NpRh2Ge2(100) (space group I4/mmm) (slab thickness = 4.0 Å) was studied in r²SCAN, where its net magnetization equals 0.8 μB per atom.